With PW6B95-D3(BJ)//ωB97X-D3(BJ), we obtain for the insertion NbF5(g) + GeH2(g) → Nb(GeH2F)F4(g) (remark: the same calculation in ωB97M-V missed its lab check on transition metals' reaction enthalpies; the bond is only partly broken in the product) a ΔrH(298 K) of -90.7 kJ/mol.

Calculations on the reaction CH2C(CH)CH* → CH2CCH* + CH* on Al/Ru-terminated RuAl(110) with rev-vdW-DF2 yield a C–C distance at the transition state (breaking bond) of 2.07 Å, a ν‡ (magnitude of the imaginary frequency, fixed slab) of 235 cm-1, a total net Bader charge of the adsorbed species in the TS geometry of -1.48 e and a change in forward activation energy on including zero-point energy of -0.04 eV.

With GGA-PBEsol, we obtain for Ga at the Cu(111)/TiN(111) coincidence interface with Ti-terminated TiN (one solute atom per 0.66 nm², matched at 4:3 surface cells, rotated by 30°, TiN strained by -2.4% and -2.4%) (remark: not checked against measurements; an idealized interface, with no sites tried inside the TiN) a segregation energy at the most stable site, relative to a substitutional site in bulk Cu (negative = favorable segregation) of -0.29 eV.

Calculations on the point defect F_i in Ta4N5 in I4/m (most stable site, F next to 6 N and 3 Ta, F taken from HF with release of H2) with r2SCAN meta-GGA (remark: not checked against measurements) yield a dissolution energy neglecting zero-point vibrations of 2.81 eV and a ZPE-corrected solution energy of 2.77 eV.